{"compound": "rhombohedral TiWNbC2", "space_group": "R3m, rhombohedral", "method": "PET-OMat-S (machine-learned potential)", "lowest zone-center optical phonon frequency (negative if imaginary) [cm^-1]": 120.5}
{"compound": "monoclinic ordered AlP0.25As0.75", "space_group": "Cm, monoclinic", "system": "(001)-plane biaxial strain: -2.25%, cell clamped out of plane", "method": "PBEsol", "lowest zone-center optical phonon frequency (negative if imaginary) [cm^-1]": 61.94, "orientationally averaged electronic relative permittivity εr,∞": 9.132, "directionally averaged long-wavelength refractive index": 3.022}
{"compound": "Ga6PNAs4", "space_group": "Pmm2", "method": "PET-OMat-S (machine-learned potential)", "lowest zone-center optical phonon frequency (negative if imaginary) [cm^-1]": 56.36}
{"compound": "rocksalt SnSe", "system": "[001] axis strained uniaxially by -1.5%", "method": "LDA", "lowest zone-center optical phonon frequency (negative if imaginary) [cm^-1]": 55.54}
{"compound": "orthorhombic Al3P2As", "space_group": "Imm2, orthorhombic", "method": "PBEsol", "lowest zone-center optical phonon frequency (negative if imaginary) [cm^-1]": 105.8, "orientationally averaged electronic relative permittivity εr,∞": 8.721, "directionally averaged long-wavelength refractive index": 2.953}
{"compound": "cubic BaCd3Te4", "space_group": "Pm-3m, cubic", "method": "PBE", "lowest zone-center optical phonon frequency (negative if imaginary) [cm^-1]": -47.04}
{"compound": "wurtzite CdS", "space_group": "P63mc", "method": "vdW-DF-cx", "lowest zone-center optical phonon frequency (negative if imaginary) [cm^-1]": 24.63}
{"compound": "Ta5V2C6Si", "space_group": "R3m", "method": "PET-OMat-S (machine-learned potential)", "lowest zone-center optical phonon frequency (negative if imaginary) [cm^-1]": 42.72}
{"compound": "cubic ThPb3", "space_group": "Pm-3m, cubic", "method": "SevenNet-0 (machine-learned potential)", "lowest zone-center optical phonon frequency (negative if imaginary) [cm^-1]": 44.34}
{"compound": "tetragonal FeCo2", "space_group": "I4/mmm, tetragonal", "method": "PBE", "lowest zone-center optical phonon frequency (negative if imaginary) [cm^-1]": 151.3}
{"compound": "MnCu3", "space_group": "Pm-3m", "method": "MACE-MPA-0 (machine-learned potential)", "remark": "not the ground state", "lowest zone-center optical phonon frequency (negative if imaginary) [cm^-1]": 147.4}
{"compound": "trigonal ordered In0.75Al0.25Sb0.25As0.75", "space_group": "P3m1, trigonal", "method": "PBE+D3", "lowest zone-center optical phonon frequency (negative if imaginary) [cm^-1]": 31.03}